Formula; Space group; Theory; Remark; Pugh's ratio B/G; Longitudinal sound velocity [km s⁻¹]; Shear wave velocity [km s⁻¹]; Average sound velocity [km s⁻¹]; Debye temperature [K]; κ_min [W/m·K]
tetragonal Al1 Ni8; I4/mmm; DFT-r2SCAN; metallic, and in good metals electrons carry most of the heat; 2.08; 6.35; 3.44; 3.84; 518; 1.5